{"formula": "gaseous Zr(NMe2)2", "case": "name: bis(dimethylamido)zirconium", "xc": "ωB97M-V//ωB97X-D3(BJ)", "remark": "a ground state's spin is unsure; spin-contaminated; not a one-electron transition, so may not be a spectrum's first strong band", "Zr 4d character of the vertically ionized orbital [%]": 49, "Zr 5s character of the vertically ionized orbital [%]": 47, "root-mean-square (RMS) radius of the orbital from which the electron is removed in vertical ionization [Å]": 1.9}